First-principles data

The (110) surface of Pt₂Ni₃Al₅ [No. 123] (4.2 Å thick film) was studied in DFT (r2SCAN), where its electron work function equals 4.92 eV.
Within DFT (PBEsol), a W atom occupying a Zr lattice site (WZr) in Hf₃ZrRh₂ [No. 99] (1 out of 4) is found to have a substitution energy E_sub of 1.09 eV.